According to PBEsol, CdHgZn2Se4 in P3m1 has a formation energy of -0.50 eV/atom.
At the HSE06 level, MgGe<sub>2</sub>S<sub>2</sub>Se in Immm shows a formation energy of -0.55 eV/atom.
According to r2SCAN+D3(BJ), magnesium hexafluorotitanate (MgTiF<sub>6</sub>) in Fm-3m has a formation energy of -3.76 eV/atom.
According to PBEsol, ScAlN2 in C2/m has a formation energy of -1.60 eV/atom.
According to PBEsol, SnPd<sub>8</sub>Ge in C2/m has a formation energy of -0.28 eV/atom.
At the r2SCAN level, Al<sub>4</sub>PAs<sub>3</sub> in Amm2 shows a formation energy of -0.66 eV/atom.
At the r2SCAN+SOC level, InGa<sub>3</sub>NAs<sub>3</sub> in Amm2 (remark: doubtful: it includes the strain energy of another functional's geometry) shows a formation energy of -0.13 eV/atom.
According to optB88-vdW, Pt<sub>2</sub>ZrS<sub>3</sub>Se<sub>3</sub> in P3m1 has a formation energy of -0.83 eV/atom.
At the SevenNet-l3i5 (machine-learned potential) level, PbSnGe<sub>2</sub>Si<sub>8</sub> in P1 shows a formation energy of 0.14 eV/atom.
At the PBEsol+D3 level, Zn<sub>4</sub>CdMg<sub>3</sub>Te<sub>8</sub> in P3m1 (remark: doubtful: it includes the strain energy of another functional's geometry) shows a formation energy of -0.40 eV/atom.
According to SevenNet-0 (machine-learned potential), CaBa<sub>2</sub>O<sub>3</sub> in Immm has a formation energy of -2.62 eV/atom.
At the PBEsol level, yttrium sulfide fluoride (YSF) in P-6m2 shows a formation energy of -3.04 eV/atom.
According to optB88-vdW, Al<sub>3</sub>In<sub>3</sub>As<sub>3</sub>N<sub>2</sub>Sb in Cm (remark: doubtful: it includes the strain energy of another functional's geometry) has a formation energy of -0.29 eV/atom.
According to HSE06, AlCu<sub>2</sub> in P4/nmm has a formation energy of -0.04 eV/atom. When AlCu2 (phase not stated) is measured, the formation enthalpy is -16.5 kcal/mol (298 K).
At the LAK level, SnCuSc in P6<sub>3</sub>mc (remark: doubtful: it includes the strain energy of another functional's geometry) shows a formation energy of -0.47 eV/atom.
According to r2SCAN+SOC, Au<sub>2</sub>Zr<sub>8</sub>InMg in I4/mmm (remark: doubtful: it includes the strain energy of another functional's geometry) has a formation energy of -0.32 eV/atom.
According to PBEsol, K<sub>2</sub>IBr<sub>3</sub> in C2/m has a formation energy of -1.33 eV/atom.
According to PET-MAD-S 1.6 (machine-learned potential), Al<sub>6</sub>VNb in P4/mmm has a formation energy of -0.40 eV/atom.
According to PET-OMAD-S (machine-learned potential), Hf3RuZn2 in P4/mmm has a formation energy of -0.38 eV/atom.
At the HSE06 level, Ag<sub>2</sub>BaO<sub>2</sub> in I4<sub>1</sub>/amd shows a formation energy of -1.13 eV/atom.
According to PET-MAD-S 1.6 (machine-learned potential), PbBe<sub>2</sub>S<sub>3</sub> in P-3m1 has a formation energy of -0.53 eV/atom.
According to SG4, Li<sub>2</sub>RbCsS<sub>2</sub> in P4mm has a formation energy of -1.14 eV/atom.
At the HSE06 level, Sc<sub>2</sub>HgSe<sub>4</sub> in P-42m shows a formation energy of -1.26 eV/atom.
At the LDA level, Al<sub>2</sub>In<sub>3</sub>N<sub>5</sub> in I-4m2 shows a formation energy of -0.76 eV/atom.